DFT results

1. low-density amorphous InGaZnO₄ (4.75 g/cm³), Zn atom (bonded to 3 O at 1.86 to 1.96 Å), pristine structure from quench run 4: LAK on r²SCAN geometries (remark: such values missed their lab check; a learned potential made the glass) C_Q (e²qQ/h) of ⁶⁷Zn 50.4 MHz